compound; case; functional; remark; result
bare Co(0001) surface; "surface Co atom (bonded to 9 Co, and to Cl and Mo of the adsorbate; 0.1 Å above the adsorbate-free surface's top heavy atom; one of 2 alike) beside the adsorbed product of the step MoCl3* → MoCl2* + Cl* (earlier: MoCl5 dissociates at its bond to Cl, then the fragment gives Cl to the face), adsorption density 1.19 nm⁻²"; r2SCAN ΔSCF on r2SCAN+rVV10 geometries; "its lab check passed, but had no case like this; the product may have lower forms; about the mean of a spin-split line"; "Co 2p3/2 chemical shift referenced to the substrate's own Co 2p3/2 line -0.09 eV; initial-state contribution to the Co 2p3/2 core-level shift relative to the substrate peak -0.12 eV; ΔBE_final(Co 2p3/2) vs. substrate peak 0.03 eV"
Ta(NtBu)(NEt2)3 adsorbed on Ge(100)-(2×1), with one OH and one H on each dimer, and every OH on the same side of the row; non-dissociative adsorption, θ = 0.39 nm⁻²; r2SCAN+rVV10; at best metastable, as a reacted form is lower in r2SCAN+rVV10; "energy cost of deforming the surface to its adsorbed geometry 0.21 eV; E(adsorbate in adsorbed geometry) − E(relaxed free adsorbate) 0.10 eV; adsorbate-surface interaction energy relative to the deformed fragments -1.42 eV; non-local van der Waals contribution to the adsorption energy -0.80 eV"
S diffusion along the Σ11 (113)[1-10] symmetric tilt grain boundary in fcc Ir; -; PBEsol; the same calculation in r2SCAN missed its lab check; "activation energy for migration of the S–vacancy pair on Ir sites along [11̄0] 2.00 eV; activation energy for migration of the S–vacancy pair on Ir sites along [332̄] 2.59 eV; sulfur interstitial or interstitialcy migration barrier in the [11̄0] direction 1.93 eV; sulfur interstitial or interstitialcy migration barrier in the [332̄] direction 2.28 eV"
anion-doped polar o-ZrO₂ with 3.12% of the anion sites occupied by C and 3.12% of the O sites vacant as charge compensation; stress-free Zr₃₂C₂O₆₀ cell, monodomain, 1 = long axis, 3 = polarization direction with fluorite as the nonpolar reference; r2SCAN; not checked against measurements; "piezoelectric coefficient d33 -0.4 pm/V; piezoelectric coefficient d31 -1.6 pm/V; piezoelectric coefficient d32 -2.6 pm/V; piezoelectric coefficient d15 -1.1 pm/V; piezoelectric coefficient d24 12.7 pm/V; effective d33,f of a film clamped by its substrate, along c -1.71 pm/V"
gaseous HgI2; from the P42/nmc polymorph, 2 formula units per primitive cell; rev-vdW-DF2; -; "permanent dipole moment 0.00 D; lowest normal-mode frequency (harmonic) 49 cm-1"
the aqueous cleavage of the Si-H bond of Si(SiH3)3-H (a cluster model of silicon) by water; 6 further explicit waters, in pure water, direct path with no adduct; ωB97M-V/C-PCM//B3LYP-D4; "this method missed its lab check; the change with temperature is unreliable"; "log10 of the pseudo-first-order Eyring rate constant per bond in s⁻¹ at 80 °C in pure water -11.6; log10 of the pseudo-first-order Eyring rate constant per bond in s⁻¹ at 160 °C in pure water -8.7"
N on O's site in amorphous In-Ga-Zn oxide (In:Ga:Zn = 2:2:1); at an O site originally bonded to Ga at 1.85 Å, Ga at 1.86 Å, In at 2.25 Å, Fermi level at the conduction band minimum, against ½N2 and ½O2; HSE06; "a learned potential made the glass; not checked against measurements, and a related check on crystals missed; one site in one model"; energy required to form the defect in charge state +1 5.23 eV
dissociation of adsorbed CH₃C(CH₂)N into CH₂C(CH₂)N* and H* on Al-terminated NiAl(100); -; r2SCAN+rVV10//rev-vdW-DF2; the same calculation in rev-vdW-DF2 missed its lab check; activation energy from the adsorbed reactant 1.01 eV